- Ti₅TaFe₆ (Cmmm): r2SCAN ρλ figure of merit along the worst transport axis 14.1 ×10⁻¹⁶ Ω m², degree of spin polarization of the current 38 %
- Ca3RhGa3Ge2 (P-62m): r2SCAN magnitude of the Ge quadrupole coupling constant 78.9 MHz, highest Ge NQR frequency 13.1 MHz
- NbNiCu (P6̄m2): r2SCAN Nb-4d N(EF) per eV per Nb atom 1.03, Ni-3d N(EF) per eV per Ni atom 0.77, Cu-3d N(EF) per eV per Cu atom 0.11
- Sr₂MgPd₃Sn₄ (P4̄m2): r2SCAN avg. Bader charge (Sr) 1.41 e, avg. Bader charge (Mg) 1.49 e, avg. Bader charge (Pd) -0.99 e, avg. Bader charge (Sn) -0.34 e